Calculated properties

tetragonal AlZn2Nb (P4/mmm, #123); r2SCAN meta-GGA; DOS near EF (about ±0.4 eV) 0.226 states/eV per atom